Computed values

Calculations on AlGa6Mg (P4/mmm) (at 10 GPa) with HSE06 (remark: doubtful: the k-mesh, or the interpolation on it, may be too coarse) yield an electronic density of states near the Fermi level (within about 0.2 eV) of 0.287 states/eV per atom.
Calculations on Fe3Te4 (C2/m) with WC (remark: not the ground state) yield an electronic density of states near the Fermi level (within about 0.2 eV) of 0.795 states/eV per atom, a spin polarization ratio near the Fermi energy of -7.87 % and a maximum atom-resolved spin moment of 2.004 μ_B.
With r2SCAN, we obtain for Cd3Ti5 (Cmmm) an electronic density of states near the Fermi level (within about 0.2 eV) of 1.082 states/eV per atom, a Hill shear modulus of 49.47 GPa, a Hill Young's modulus EH of 128.3 GPa, a Voigt-Reuss-Hill Poisson ratio ν_VRH of 0.297, a longitudinal sound speed in the polycrystalline material of 5.088 km/s and an isotropic aggregate VS of 2.735 km/s.
With r2SCAN, we obtain for Y4O3 (I4/mmm) an electronic density of states near the Fermi level (within about 0.2 eV) of 0.605 states/eV per atom.
With N12, we obtain for Ru3IrZr2 (R-3m) an electronic density of states near the Fermi level (within about 0.2 eV) of 1.142 states/eV per atom.
Calculations on AlTi4N4 (I4/m) with PBEsol yield an electronic density of states near the Fermi level (within about 0.2 eV) of 0.425 states/eV per atom, a Hill shear modulus of 136.1 GPa, a Hill Young's modulus EH of 342.4 GPa, a C11 of 383.0 GPa, a C12 of 180.8 GPa and a C13 of 115.8 GPa.
Calculations on NiCoGe2Si2 (R3m) with rSCAN yield an electronic density of states near the Fermi level (within about 0.2 eV) of 0.188 states/eV per atom.
With PBEsol, we obtain for Pt3Nb (Pm-3m) (on the lattice of NbIr3) an electronic density of states near the Fermi level (within about 0.2 eV) of 1.253 states/eV per atom, a ⟨vF⟩ of 2.722 10⁵ m/s, a Hill shear modulus of 114.7 GPa, a Hill Young's modulus EH of 311.1 GPa, a C11 of 483.6 GPa and a C12 of 298.2 GPa.
With HSE06, we obtain for Ta5C3As2 (R-3m) an electronic density of states near the Fermi level (within about 0.2 eV) of 0.270 states/eV per atom.
Calculations on Pb2AuPt (P-3m1) with rMS-RPBEl yield an electronic density of states near the Fermi level (within about 0.2 eV) of 0.431 states/eV per atom and a ⟨vF⟩ of 8.695 10⁵ m/s.
Calculations on Sn2In2O5 (P-3m1) (on the lattice of In2Zn2O5) with LDA yield an electronic density of states near the Fermi level (within about 0.2 eV) of 0.081 states/eV per atom.
With r2SCAN, we obtain for Nb6Co (I4/mmm) (-0.75% uniaxial strain along [001]) an electronic density of states near the Fermi level (within about 0.2 eV) of 1.006 states/eV per atom, a strain energy Es of 0.616 meV/atom and a uniaxial tensile stress (negative in compression) of -1.460 GPa.
With r2SCAN, we obtain for PbGeAs2 (P-4m2) an electronic density of states near the Fermi level (within about 0.2 eV) of 0.397 states/eV per atom and a ⟨vF⟩ of 5.595 10⁵ m/s.
Calculations on CrPd3 (I4/mmm) with WC yield an electronic density of states near the Fermi level (within about 0.2 eV) of 1.322 states/eV per atom, a spin polarization ratio near the Fermi energy of 53.78 % and a maximum atom-resolved spin moment of 2.704 μ_B.
Calculations on PbNb4C2 (R-3m) (on the lattice of Nb4GaC2) with HSEsol yield an electronic density of states near the Fermi level (within about 0.2 eV) of 0.454 states/eV per atom.
With vdW-DF-C09, we obtain for Fe2TaS4 (Cm) (on the lattice of VFe2S4) (remark: doubtful: the cells may be in different spin or electronic states, so their differences needn't come from the stated change) an electronic density of states near the Fermi level (within about 0.2 eV) of 0.574 states/eV per atom.